First-principles data

With r2SCAN, we obtain for YSm2Na3S6 [#12] a hole mass (at 9° from the normal to the ab plane) of 1.3 m_e and a hole mass (across that direction) of 1.3 m_e.
Calculations on NH4B5O6(OH)4·2H2O [Aea2] with r2SCAN+rVV10 yield an electron mass (along b) of 0.57 m_e, an electron mass (along c) of 0.57 m_e and an electron mass (along a) of 0.65 m_e.
Calculations on Al2MnCl8 [#15] with r2SCAN+U+rVV10 yield a nearest neighbours (Al–Cl) of 2.09 Å and a nearest neighbours (Mn–Cl) of 2.54 Å.
Calculations on Pd6Sb2P [P-62m] with r2SCAN yield a bulk modulus of 138 GPa.
With r2SCAN, we obtain for Pt3Nb12Ta [#47] a volume of 17.6 Å³ per atom.
With r2SCAN+rVV10, we obtain for MgCaSrSbAs [#36] a mean electron effective mass of 0.38 electron masses.
With r2SCAN, we obtain for NbNaS6 [#9] a gap slope with pressure of -17.0 meV/GPa, a calculated gap slope with log volume of 0.38 eV, a calculated least direct gap slope with log volume of -0.04 eV and a hydrostatic bulk modulus of 22.2 GPa.
Calculations on V(C4O4)(OH)·3H2O [#2] with r2SCAN+U+rVV10 yield a magnetisation of 0.12 T.
Calculations on the 99Ru Mössbauer spectrum of Ta5Ru6Al [Immm] with r2SCAN yield a mean isomer shift against Ru metal of -0.08 mm/s.
Calculations on Li2VF5·H2O [#2] with r2SCAN+U yield a volume of 10.0 Å³ per atom.
Calculations on Sr4O4Se3 [#6] with r2SCAN yield a mean electron effective mass of 0.57 electron masses.
Calculations on CuRh2Hf [#225] with r2SCAN yield a colour CIELAB (L*) of 75, a colour CIELAB (a*) of 5, a colour CIELAB (b*) of -3 and a colour CIELAB (C*) of 6.